Computed values

Crystal & Case & Theory & Remark & ¹⁷O quadrupole coupling constant (C_Q) [MHz] & Quadrupolar asymmetry parameter ηQ \\
\hline
non-crystalline InGaZnO4 formed by cooling at 3 kelvin per picosecond & O atom (bonded to 2 Ga and 2 Zn; 2.86 Å from the defect) at an O vacancy (charge 0; the missing O was bonded to 2 Ga and 1 Zn; nearest metals Zn at 1.4 Å, Ga at 1.6 Å, Ga at 2.6 Å, Ga at 3.2 Å and Zn at 3.5 Å) & DFT (r2SCAN) & such values missed their lab check; a learned potential made the glass & 3.87 & 0.56 \\